Computed values

Crystal; Space group; System; Functional; Remark; Substitution energy [eV]
BeLa3LuS7; P6_3, hexagonal; antimony dopant on a sulfur site (site 1 of 3), 1 in every 14 substituted; PBEsol; -; 3.72
Cd6S4Se3Zn; R3m, rhombohedral; antimony dopant on a sulfur site (site 3 of 4), 1 in every 12 substituted; MACE-MPA-0 (machine-learned potential); -; 1.79
rhombohedral Ba2BiO6Ta; -; zirconium dopant on a bismuth site, 1 in every 4 substituted; HSE06; doubtful: it includes the strain energy of another functional's geometry; -5.00
hexagonal tungsten disilicide; -; antimony dopant on a silicon site, 1 in every 18 substituted; r2SCAN; -; 3.54
Te4Ti5; I4/m, tetragonal; sulfur dopant on a tellurium site, 1 in every 12 substituted; r2SCAN+rVV10; doubtful: it includes the strain energy of another functional's geometry; -1.25
OSeZn2; I-42d, tetragonal; arsenic dopant on a selenium site, 1 in every 8 substituted; PBEsol; -; 2.07
NSnZr3; Cmcm, orthorhombic; carbon dopant on a nitrogen site, 1 in every 6 substituted; N12; -; 1.41
Al5Ru8Ti3; I4mm, tetragonal; germanium dopant on an aluminum site (site 1 of 5), 1 in every 10 substituted; PBEsol; -; 0.05
Al2Te2BrI; Cm; Bi substituting for Te (site 1 of 2), 1 in 12; rVV10; doubtful; 1.90
arsenic selenide; C2/m, monoclinic; carbon dopant on an arsenic site (3-fold site), 1 in every 12 substituted; PET-OMat-S (machine-learned potential); doubtful: it includes the strain energy of another functional's geometry; 3.01
Hf3GeCN; P-3m1; Al substituting for Ge, 1 in 6; r2SCAN; -; 0.18
Ni9SbSn2; P4/mmm, tetragonal; iron dopant on a nickel site (site 4 of 4), 1 in every 36 substituted; r2SCAN; -; 0.64
N3Sc2Y; Pmmn, orthorhombic; hafnium dopant on a scandium site (site 1 of 2), 1 in every 8 substituted; HSE06; doubtful: it includes the strain energy of another functional's geometry; -0.40
IrSn; P-3m1, trigonal; iron dopant on a tin site, 1 in every 18 substituted; r2SCAN; doubtful; 1.87
TaRh; Pmma; Zr substituting for Ta (site 1 of 2), 1 in 12; PBEsol; -; -0.20
SO3; P21/c; P substituting for O (site 2 of 3), 1 in 24; r2SCAN+rVV10; doubtful: the cells may differ in a second way, such as a distortion that only some of them made, so their differences needn't come from the stated change; 4.83
AuCoIr2La6; R3, rhombohedral; ruthenium dopant on an iridium site (next to 1 Au and 6 La), 1 in every 6 substituted; r2SCAN; -; 1.21
Cr3Si-type Mo3Pt; -; gallium dopant on a platinum site, 1 in every 8 substituted; r2SCAN; -; -0.37
Al2Mg2Se5; P-3m1, trigonal; indium dopant on an aluminum site, 1 in every 8 substituted; r2SCAN+D3(BJ); -; 0.81
ordered In0.625Al0.375Sb; Amm2, orthorhombic; selenium dopant on an antimony site (site 4 of 6), 1 in every 16 substituted; PBEsol; -; -0.27
Hf3S3Se2Te; P3m1; P substituting for Te, 1 in 4; r2SCAN+D3(BJ)-ATM; -; 0.93
AgAuO4Sr2; C2/m, monoclinic; sodium dopant on a strontium site, 1 in every 6 substituted; HSE06; doubtful: it includes the strain energy of another functional's geometry; 4.47
Pd5V3; Cmmm, orthorhombic; titanium dopant on a vanadium site (next to 8 Pd and 4 V), 1 in every 12 substituted; PET-OMat-S (machine-learned potential); -; -0.68
Mg3BN3; P63/mmc; Sb substituting for B, 1 in 6; r2SCAN; -; 5.04
chalcopyrite CuAlSe2; I-42d; Te substituting for Al, 1 in 8; PET-OMat-S (machine-learned potential); -; 3.35
ordered Ir3In0.5Al0.5; P4/mmm, tetragonal; palladium dopant on an iridium site (next to 4 In and 8 Ir), 1 in every 24 substituted; r2SCAN+rVV10; doubtful: it includes the strain energy of another functional's geometry; -0.56
GaMn2Ta; P4/mmm, tetragonal; tin dopant on a gallium site, 1 in every 8 substituted; vdW-DF2; doubtful: it includes the strain energy of another functional's geometry; 0.27
delafossite AgInO2; R-3m; Re substituting for In, 1 in 7; r2SCAN+D3(BJ); -; 2.06
CaGeTe2; R-3m, rhombohedral; phosphorus dopant on a tellurium site, 1 in every 14 substituted; PBEsol; -; 1.28
A15 PdTi3; -; copper dopant on a palladium site, 1 in every 8 substituted; PET-OMAD-S (machine-learned potential); -; 1.34
MoNb3; Fm-3m, cubic; vanadium dopant on a molybdenum site, 1 in every 8 substituted; AM05; doubtful: it includes the strain energy of another functional's geometry; 0.40
AgAl3As2Te2; P-4m2, tetragonal; zinc dopant on a silver site, 1 in every 4 substituted; PBEsol; -; 0.44